First-principles data

We ran LC-ωPBE on Hf substituting for Ca (site 1 of 3) in Ca6Si2O (P21/c) (1 in 24) and found that its net spin magnetization integrated over the cell is 2 Bohr magnetons and its largest local spin magnetic moment μ_spin is 0.376 Bohr magnetons.